PBEsol run on Au3C6KNa2 (No. 12) finished: heat of formation = 0.31 eV per atom
HSE06 run on Mo3NbN4 (I4/mmm) finished: heat of formation = -0.22 eV per atom
r2SCAN run on Co4Ni2Pt3 (C2/m) finished: heat of formation = -0.03 eV per atom
r2SCAN run on CNNb2 (No. 59) finished: heat of formation = -0.93 eV per atom
r²SCAN+rVV10 run on Br5ClGe2Sr (No. 8) finished: heat of formation = -1.37 eV per atom
r²SCAN+SOC run on YPdZn4 (R3m) finished: heat of formation = -0.41 eV per atom
BLYP run on BrI2InPb (No. 8) finished: heat of formation = -0.99 eV per atom
r²SCAN-L run on TiAgCu4 (F-43m) finished: heat of formation = -0.02 eV per atom